First-principles data

Y in place of Al at the 180° domain wall on (10-10) in wurtzite AlN, the zigzag inversion boundary IDB*, at +2% biaxial strain across the polar axis, charge 0, one defect per 93 Å² of wall; r2SCAN+rVV10; shortest bond length of Y at its most favorable position at the domain wall: 2.17 Å; AIM charge of Y (Bader partitioning) at its optimal site at the domain wall: 1.99 e; d_min(Y) in the preferred domain: 2.17 Å; net Bader charge of Y in the lower-energy domain: 1.98 e
vacancy-compensated Sc-doped Pca2₁ HfO2, Sc on 6.25% of cation sites and vacancies on 1.56% of O sites, (001)-oriented film at +2% biaxial strain, single Hf30Sc2O63 special quasirandom structure; r2SCAN meta-GGA (remark: not checked against measurements); tr(ε^S)/3 (static, relative): 24.0; through-thickness static dielectric constant at fixed strain: 24.7; ε∞ (mean): 4.65; static dielectric tensor component ε11 at fixed strain, with 1 along the long axis a: 20.3; ε22^S (static): 27.1; static relative permittivity εr along the polar c-axis at constant strain: 24.7
gaseous c-Si5H10, name: cyclopentasilane; ωB97M-V//ωB97X-D3(BJ) (remark: not checked against measurements); vertical photodetachment energy of the anion: 0.56 eV
m-phase HfO2 with P21/c symmetry, coherent with the (111) plane of the polar phase at 0% biaxial strain, in its own most stable orientation; HSE06 on r2SCAN+rVV10 geometries (remark: not checked against measurements; the monoclinic phase is strongly distorted); calculated band gap: 6.30 eV
product complex of the gas-phase silylation Pt(CH3)3Cp + SiH4 → Pt(SiH3)(CH3)3 + CpH, 2S+1 = 1; ωB97X-D3(BJ); H-C internuclear distance for the bond formed in going from reactants to products: 1.10 Å; H-C Mayer bond order (bond formed by the reaction): 0.92
slab model of the monoclinic ZrO2 (100) surface (P21/c, free-standing, 6 cation layers), 2 × (O → NH) per face per cell, cell area 28 Å²; r2SCAN+rVV10 (remark: not checked against measurements; sensitive to the arrangement of H; the k-mesh can miss a band edge); electron affinity from the bulk CBM, averaged over both surfaces: 2.01 eV
Si(110) covered by 1 ML H (one per top Si atom), etch step I(g) → I (on its neighbour Si), with the surface's Si-Si parted (the first reaction of I• near the Si-Si chain bond of (*Si)(*SiH)2SiI), 1.25 nm^2 surface supercell; transition-state theory on HSE06-D3(BJ)//r2SCAN+rVV10 (remark: this method missed its lab check on barriers; a barrierless path may exist; another bond may react more easily; semilocal DFT tends to lower or remove radicals' barriers); lg(k/s⁻¹) at 25 °C, reactant already adsorbed: 8.3; lg(k/s⁻¹) at 250 °C, reactant already adsorbed: 10.3; lg(k/s⁻¹) at 600 °C, reactant already adsorbed: 11.3
LuRhGe (Pnma), r2SCAN structure, axes b < a < c; r2SCAN meta-GGA; a-axis ρ₀λ figure of merit in the constant-mean-free-path approximation: 32.1 ×10⁻¹⁶ Ω m²; ρ₀λ product along b (constant mean free path approximation): 17.7 ×10⁻¹⁶ Ω m²; ρ₀λ product along c (constant mean free path approximation): 26.8 ×10⁻¹⁶ Ω m²; ρ0λ from the directionally averaged conductivity in the constant-mean-free-path approximation: 24.0 ×10⁻¹⁶ Ω m²
zinc-blende ZnS (F-43m), As substituting for S; HSE06 hybrid DFT; As–S nearest-neighbour bond length for charge +2: 2.29 Å; As off-site displacement, q = +2: 0.61 Å; As–Zn nearest-neighbour bond length for charge +1: 2.43 Å; As off-site displacement, q = +1: 0.08 Å; As–Zn nearest-neighbour bond length for charge 0: 2.37 Å; As off-site displacement, q = 0: 0.07 Å
the reaction CH2CHCHCH2O* + O* → CH2CHCCH2O* + OH* on Ru(10-15); harmonic transition-state theory on rev-vdW-DF2 (remark: this method missed its lab check on barriers); log₁₀(k1/s⁻¹), forward step, per site with θ = 1 for each adsorbed reactant, T = 200 °C: -5.6; log₁₀(k1/s⁻¹), forward step, per site with θ = 1 for each adsorbed reactant, T = 300 °C: -2.4; log₁₀(k1/s⁻¹), forward step, per site with θ = 1 for each adsorbed reactant, T = 400 °C: -0.1; log10 of the reverse rate constant in s⁻¹ at 300 °C, per site at unit coverages: 0.6
OH-terminated α-cristobalite SiO2(101) bearing 4.9 single Si–OH groups per square nanometer, Cl atom (in Cl2H2MoO2; bonded to Mo; accepting 2 H bonds from O) of the adsorbed product of the step O-MoCl3(OH)* + H2O → O-MoCl2(OH)2* + HCl (earlier: MoCl5 binds at O-H and loses Cl as HCl, then H2O replaces the grafted group's Cl with OH, releasing HCl), adsorbed at a surface density of 0.61 × 10¹⁴ per cm²; r2SCAN ΔSCF on r2SCAN+rVV10 geometries (remark: its lab check passed, but had no case like this; the product may have lower forms); Cl 2p3/2 XPS peak position on a binding-energy scale zeroed at the adsorbate-free surface's vacuum level and calibrated with one measured line: 204.60 eV
(111) face of bare copper, ordered monolayer of the phosphonic acid C18H39O3P (R-PO(OH)2 → RPO3* + H2, R = octadecyl), 3.64 molecules/nm², 1 per cell; optB88-vdW on rev-vdW-DF2 geometries (remark: not checked against measurements; noisy by about 0.05 eV); substrate workfunction (WF) before SAM deposition: 5.10 eV
gas-phase insertion MoH2Cp2 + SiCl2 → MoH(SiHCl2)Cp2; PBE0-D3(BJ)//ωB97X-D3(BJ) (remark: the same calculation in ωB97M-V missed its lab check on transition metals' reaction enthalpies); ΔHr(T = 298 K): -228.5 kJ/mol
isolated neutral Kr–Os diatomic system, interaction energy as a fraction of the bare internuclear repulsion, lowest state identified; scalar-relativistic r2SCAN (remark: not checked against measurements; lacks spin-orbit coupling, which matters here); screening function at an interatomic distance of 3 Å: 1.18e-06; screening function at an interatomic distance of 3.25 Å: -1.94e-06
bare TiN(100), reaction [C5H4N]* + Ru(tmm)(CO)3 → [C5H4N]Ru(tmm)(CO)2* + CO (Ru(tmm)(CO)3 = tricarbonyl(trimethylenemethane)ruthenium) at a full inhibitor layer of pyridine (bound by pyridine → C5H4N* + ½ H2; 4.5 per nm²), 1.78 nm² cell, gas at 10 Pa; transition-state theory on optB88-vdW//r2SCAN+rVV10 (remark: not checked against measurements; from a constrained structure, not a true saddle; its electronic state is in doubt; the final products' energy is unknown; with estimated vibrations); log10 of the net turnover frequency in s⁻¹ at 150 °C, neglecting competing reactions: -77.4; log10 of the net turnover frequency in s⁻¹ at 250 °C, neglecting competing reactions: -63.1; log10 of the net turnover frequency in s⁻¹ at 350 °C, neglecting competing reactions: -53.3
a-In-Ga-O (cation ratio In:Ga = 1:1), O atom (bonded to 3 In; to 4 In without the defect; 3.94 Å from the defect) at interstitial H (charge -1; as a hydroxyl; nearest metals In at 2.7 Å, In at 2.7 Å, Ga at 2.9 Å, In at 3.0 Å and In at 3.0 Å); r2SCAN meta-GGA (remark: not checked against measurements; a learned potential made the glass; metals trap two of the electrons, and in HSE06 such forms are almost never as stable as charge +1; without the cell's charged background, about 0.2 eV higher per unit of positive charge; with the core hole its sign may differ); ΔEB(O 1s, initial state) with respect to the pristine-film O average: -0.50 eV; initial-state contribution to the O 1s binding energy shift, referenced to the same atom with no defect present: -1.24 eV
clean (0001) surface of cobalt, Cl atom (in Cl3Mo; bonded to Mo, and to Co of the surface; one of 2 alike) of the adsorbed product of the step MoCl4* → MoCl3* + Cl* (earlier: MoCl5 dissociates at its bond to Cl), adsorbed at a surface density of 1.19 × 10¹⁴ per cm²; RPBE ΔSCF on r2SCAN+rVV10 geometries (remark: its lab check passed, but had no case like this; the product may have lower forms); binding energy of the Cl 2p3/2 photoemission line (zero at the Fermi level, calibrated using one measured line): 198.55 eV
Ag2 Sr3 (R-3), at the r2SCAN equilibrium geometry; LAK; a-axis ρ₀λ figure of merit in the constant-mean-free-path approximation: 34.4 ×10⁻¹⁶ Ω m²; ρ₀λ product along c (constant mean free path approximation): 24.7 ×10⁻¹⁶ Ω m²; ρ0λ from the directionally averaged conductivity in the constant-mean-free-path approximation: 30.4 ×10⁻¹⁶ Ω m²
polar orthorhombic (Pca21) Hf0.5Zr0.5O2 with La on 6.25% of the cation sites, Al on 6.25% of the cation sites and compensating vacancies on 3.12% of the O sites, stress-free, one quasi-random Hf14Zr14La2Al2O62 cell, uniform polarization reversal with the polar and spacer layers swapping roles; r2SCAN meta-GGA (remark: the same calculation in r2SCAN+rVV10 missed its lab check; the polar phase is strongly distorted; includes an atom's hop to another site; real films switch at far lower fields); theoretical intrinsic coercivity from the steepest slope of the polarization-reversal path, forward: 5.5 MV/cm; intrinsic coercive field from the maximum slope of the switching path, backward: 5.5 MV/cm
isolated neutral B–Bi diatomic system, lowest-energy state found, μ > 0 for Bi(δ+) polarity; scalar-relativistic r2SCAN; net electric dipole at a pair distance of 0.2 Å: 2.21 D; net electric dipole at a pair distance of 0.25 Å: 2.73 D; net electric dipole at a pair distance of 0.3 Å: 1.76 D; net electric dipole at a pair distance of 0.35 Å: 0.39 D; net electric dipole at a pair distance of 0.4 Å: -1.01 D; net electric dipole at a pair distance of 0.45 Å: -2.53 D
gaseous SnHCl, name: chlorohydridotin; binary-encounter-Bethe (BEB) theory on Hartree-Fock orbitals with an ωB97M-V threshold (remark: not checked against measurements); total electron-impact ionization cross section Q_ion(70 eV): 7.98 Å²; total electron-impact ionization cross section Q_ion(100 eV): 7.34 Å²; total electron-impact ionization cross section Q_ion(200 eV): 5.37 Å²; total electron-impact ionization cross section Q_ion(500 eV): 2.96 Å²; total electron-impact ionization cross section Q_ion(1000 eV): 1.75 Å²
bond cleavage in gaseous V(O)H2⁻ yielding VH2⁻ and a neutral O atom; ωB97M-V//ωB97X-D3(BJ) (remark: not checked against measurements; unsure, as CCSD(T) disagrees); dissociation energy D_0: 7.33 eV
Hf1 N1 (Fm-3m), Na diffusion via vacancies, substituting for Hf, as a complex with a vacant Hf site; PBEsol on r2SCAN geometries (remark: not checked against measurements; activation energies built on it missed their lab check); barrier to long-range 3D migration: 4.28 eV; E_saddle,max (solute hops) − E_min (solute–vacancy pair): 2.55 eV
gas-phase dissociative electron attachment e⁻ + Ge(SMe)4 → Ge(SMe)3 + SMe⁻; PBE0-D3(BJ)//ωB97X-D3(BJ) (remark: not checked against measurements); 0 K thermochemical threshold energy: 1.34 eV